Computed values

| formula | case | theory | remark | core-level C 1s binding-energy shift (relative to C bonded to 3 H and C in gaseous W(NtBu)2(NMe2)2) [eV] |
|---|---|---|---|---|
| α-quartz SiO2(0001) with 9.7 geminal silanols per nm² | C atom (in C12H31N4W; bonded to 3 H and C; one of 6 alike) of reacted W(NtBu)2(NMe2)2 (turned into C12H31N4W (with H from the slab, on O)), coverage 0.70 per nm² | HSE06 ΔSCF on r²SCAN+rVV10 geometries | not checked against measurements; other products may be lower | 0.18 |